Computed values

Task: estimate the HSE06 on r²SCAN geometries result for an O atom (neighbours Ga at 1.96 Å (which has 6 O), In at 2.10 Å (6 O), In at 2.14 Å (5 O); 2.59 Å from the defect) at interstitial H (charge -1; as H on metal; nearest metals In at 1.8 Å, In at 1.8 Å, Ga at 2.7 Å, Ga at 3.1 Å and In at 3.2 Å) in amorphous InGaZnO4 (remark: such values missed their lab check; a learned potential made the glass; usually not the lowest form at this charge).
Answer: ¹⁷O quadrupole coupling C_Q (eQV_zz/h) 5.36 MHz and quadrupolar asymmetry 0.32